Simulation summary

MnFePt4Ga2 intermetallic in P4/mmm / PBEsol+SOC / net spin moment 0.92 μB/atom